Simulation summary

With optB88-vdW, we obtain for HgMoIr2 (P4/mmm) a calculated band-gap energy of 0.00 eV.
With HSE06 hybrid DFT, we obtain for BaAuO2 (P6_3/mmc) (remark: doubtful: a missing or small moment may come from starting with too little spin, or none) a calculated band-gap energy of 0.00 eV.
Experimentally, bulk LaCo2P2 (I4/mmm) has a band gap of 0 eV (a metal, no gap). Calculations on a (101)-oriented surface of ThCr2Si2-type LaCo2P2 (10.6 Å thick layer) with DFT (PBEsol) yield a calculated band-gap energy of 0.00 eV.
Calculations on a (10-10)-oriented surface of YSc2Al6 (P6/mmm) (20.1 Å thick layer) with r²SCAN+SOC yield a calculated band-gap energy of 0.00 eV.